Computed values

SevenNet-l3i5 (machine-learned potential) predicts that EuRhPdAl9 (space group P-6m2) has a modulus of rigidity (Hill average) of 21.30 GPa, a VRH Young's modulus of 58.69 GPa, an elastic tensor component C11 of 130.0 GPa, an elastic tensor component C12 of 93.02 GPa, an elastic tensor component C13 of 66.78 GPa and an elastic tensor component C33 of 73.64 GPa.